Simulation summary

Ga₁₅AlN₁₆ in P3m1; r2SCANh; calculated band gap 3.3 eV
Ca₂Ir₂Zn in Immm, non-spin-polarized; r2SCAN; calculated band gap 0.0 eV